compound, functional, Co-H distance (new bond in the first product) [Å], Co-H Mayer bond order (new bond in the first product), Hirshfeld charge on the Co in the first product [e], B-C distance (new bond in the second product) [Å], B-C Mayer bond order (new bond in the second product), Hirshfeld charge on the B in the second product [e]
gas-phase ligand-exchange reaction Co(CH2CHCH2)(CO)3 + BH3 → CoH(CO)3 + BH2CH2CHCH2, ωB97X-D3(BJ), 1.50, 0.70, -0.07, 1.57, 1.07, 0.10